First-principles data

With r²SCAN + SOC, we obtain for mobile electrons in monoclinic metaboric acid (HBO2) a maximum PF/τ at 600 K of 12 ×10¹⁰ W/(m K² s) and a maximum PF/τ at 900 K of 24 ×10¹⁰ W/(m K² s). Calculations on osmium-189 Mössbauer spectra of Tl2OsBr6 in No. 139 with r²SCAN+rVV10 yield a signed quadrupole coupling constant (QCC) of Os of 23.38 mm/s, an electric field gradient Vzz at Os of 32.8 ×10²¹ V/m² and an EFG asymmetry (Os) of 0.00. With r²SCAN + SOC, we obtain for mobile electrons in Bi10O12(SeO4)3 in No. 5 a Seebeck coefficient α for a doping density of 1e+21/cm³ at room temperature of -16 μV K⁻¹. With r²SCAN, we obtain for WPt8Zn2 in No. 12 an EFG asymmetry (W) of 0.24. With r²SCAN, we obtain for amorphous Sb23Se58Te19 an ε(0) of 23.410. With r²SCAN, we obtain for Ti3Fe2Ag in No. 123 a mean spins by Hirshfeld partitioning (Fe) of 1.48 μB. Calculations on Ga on the N site in Ga7BN8 in No. 8 (site 4b at 0.08 0.28 0.53, in the growth that favours it most) with r²SCAN with HSE06 band edges (remark: further charges may be stable) yield a defect formation energy ΔHD,q (q = +3, EF = EV) of -0.91 eV and a defect formation energy ΔHD,q (q = +2, EF = EV) of 0.43 eV. With r²SCAN with HSE06 band edges, we obtain for a Re-on-Si substitution in alpha-Si3N4 in No. 159 (site 6c at 0.08 0.51 0) a trap level Et − Ev (0/−) of 3.74 eV, a trap depth Ec − Et (0/−) of 2.40 eV, a trap level Et − Ev (−/3−) of 5.04 eV and a trap depth Ec − Et (−/3−) of 1.10 eV.